Simulation summary

PBEsol gives ZrWTe8 (space group P422) ((110) in-plane biaxial strain of +2%) a calculated band-gap energy of 0.00 eV. PBE gives a freestanding sheet of ordered MoSe0.5S1.5 (biaxial strain ε∥ = -0.8%) a calculated band-gap energy of 1.69 eV. HSE06 gives MgCdF4 (space group Cmmm) (-3% biaxial strain in the (010) plane) a calculated band-gap energy of 6.68 eV. mBJ predicts that ordered K0.75Li0.25Ge (space group Pnma) has a calculated band-gap energy of 1.85 eV. HSE06@PBE gives HfZrO4 (space group I41/a) a calculated band-gap energy of 6.28 eV. GLLB-SC predicts that ordered MgZr0.5Ti0.5S3 (space group R3) (uniaxially strained by -1% along [11-20]) has a calculated band-gap energy of 2.09 eV. HSE06 predicts that ordered Si0.5Ge0.5 (space group Cm) has a calculated band-gap energy of 0.89 eV. Experimentally, Si0.5Ge0.5 (alloy, amorphous) has an optical gap of 1.43 eV (film, hydrogenated a-Si,Ge:H, about 50 at.% Ge, magnetron sputtered, Tauc plot). PBEsol gives ZrGeO4 (space group P2/c) a calculated band-gap energy of 3.26 eV. HSE06@PBE predicts that CaZrO2I2 (space group P4mm) (P = 0.5 GPa) has a calculated band-gap energy of 2.11 eV. PBE0@PBE predicts that ordered LiTa0.5Nb0.5O3 (space group R3) ((0001) in-plane biaxial strain of +2.4%) has a calculated band-gap energy of 6.69 eV. PBE predicts that PtNiSi2 (space group Pmn21) (P = 9 GPa) has a calculated band-gap energy of 0.00 eV. r2SCAN gives ordered Hf0.5Zr0.25Ti0.25O2 (space group I-42m) (uniaxially strained by +1% along [110]) a calculated band-gap energy of 3.77 eV.